Computed values

r2SCAN gives a Pb dopant on a Si site in tetragonal silica in I-42d (site fraction 1/16) a substitution energy of 7.76 eV.

HISS predicts that the (001) monoclinic SnBa2Te3 surface in C2/c (13.6 Å slab) has a calculated lowest direct band-gap energy E_dir of 2.331 eV.

r2SCAN gives a Sn dopant on a Ti site (7-fold site) in monoclinic Ti3B4 in C2/m (site fraction 1/15) a density of states N(E) averaged over approximately EF ± 0.4 eV of 0.312 states/eV per atom.

PBEsol predicts that the (110) tetragonal ZnAuZr2 surface in P4/mmm (4.4 Å slab) has an E_vac − EF of 3.89 eV.